## a-InGaZnO₄ at a low density of 4.75 g/cm³, O atom (bonded to 1 In, 1 Ga and 1 Zn; 2.71 Å from the defect) at interstitial H (charge -1; as H on metal; nearest metals Ga at 1.6 Å, Ga at 2.0 Å, Ga at 2.8 Å, Zn at 3.3 Å and In at 3.4 Å)
HSE06 on r2SCAN geometries results
remark: such values missed their lab check; a learned potential made the glass; usually not the lowest form at this charge
C_Q (e²qQ/h) of ¹⁷O: 6.26 MHz

## layered hexagonal (held flat) Ga0.75Sc0.25N with compensating vacancies on 2.08% of the cation sites and compensating vacancies on 2.08% of the N sites, zero stress, one Ga₃₅Sc₁₂N₄₇ special quasirandom structure (SQS)
r2SCAN+rVV10 results
a-axis lattice parameter: 3.415 angstrom
c-axis lattice constant: 4.580 angstrom

## wurtzite-type AlN with yttrium substituted on 33.3% of the cation sites, (0001) thin film under 0% biaxial strain, one quasirandom Al₃₂Y₁₆N₄₈ supercell
r2SCAN+rVV10 results
remark: not checked against measurements
ε_⊥^S (static, E ⊥ c): 10.38
ε_∥(0) for E ∥ c at fixed strain: 13.79

## Ti (single atom) / free-standing 1L h-BN with one V_N
RPBE on r2SCAN+rVV10 geometries results
remark: the same calculation in r2SCAN+rVV10 missed its lab check
transition-state energy for penetration relative to the free atom: -0.79 eV
energy difference between the penetration transition state and an adatom on the pristine sheet, positive if the transition state is higher: -0.42 eV

## YAG (YAG), substitutional Zr on the Y site (ZrY)
DFT-r2SCAN results
nearest-neighbour Zr–O distance, charge state +1: 2.18 angstrom
displacement of Zr from the lattice site in charge state +1: 0.02 angstrom
nearest-neighbour Zr–O distance, charge state 0: 2.27 angstrom
displacement of Zr from the lattice site in charge state 0: 0.00 angstrom
nearest-neighbour Zr–O distance, charge state -1: 2.30 angstrom
displacement of Zr from the lattice site in charge state -1: 0.03 angstrom

## Ta(110) with 0.8 Cl per nm² on its terrace, etch step *TaCl4 + *Cl → TaCl5(g) (the Ta is an adatom, and takes Cl from the terrace), 1.23 nm² cell
RPBE//r2SCAN+rVV10 results
remark: not checked against measurements; the initial surface has a lower form
ΔE_r for forming the separated products: 2.91 eV

## Σ99 (557)[1-10] symmetric tilt grain boundary in rock-salt MgO
DFT-r2SCAN results
remark: from thin grains and few k-points, so it can be tenths of an eV off; the two grains' band edges are offset, which narrows the gap
E_HO − E_VBM(bulk): 0.41 eV
lowest unoccupied level relative to the bulk conduction band minimum: -0.92 eV

## AlF₂ adsorbed on the Rh (211) facet
rev-vdW-DF2 results
nearest-neighbour Al_ads–Rh_surf distance: 2.52 angstrom
nearest-neighbour F_ads–Rh_surf distance: 2.31 angstrom
longest Al-F bond length in the adsorbate: 1.74 angstrom